First-principles data

Crystal & Space group & System & Theory & Remark & Theoretical bandgap energy [eV] \\
\hline
orthorhombic CaPtP & Pmc2$_1$ & (110)-oriented surface, 7.7 Å thick & HISS & - & 0.37 \\
rhombohedral FrNbF$_6$ & R$\bar{3}$ & (11$\bar{2}$0)-oriented surface, 4.1 Å thick & r2SCAN & doubtful: this method may have relaxed the cell to another structure than the given one & 6.06 \\
tetragonal Ti$_2$Si & I4/mcm & (100)-oriented surface, 6.1 Å thick & HSE12s & - & 0.00 \\
monoclinic CaOBr & C2/m & two-dimensional crystal, 3 layers thick & HSE06+D3 & - & 4.83 \\
monoclinic ScVP$_2$O$_8$ & C2/m & - & evGW0@r²SCAN & - & 3.97 \\
tetragonal Sc$_2$HfRu$_3$ & P4/mmm & (101)-oriented surface, 12.1 Å thick & rev-vdW-DF2 & - & 0.00 \\
tetragonal Ag$_2$CuSnTe$_4$ & I$\bar{4}$2m & (100)-oriented surface, 9.2 Å thick & LDA & - & 0.00 \\
Pt2S3Se & P2/m & - & HSE06+D3 & - & 1.02 \\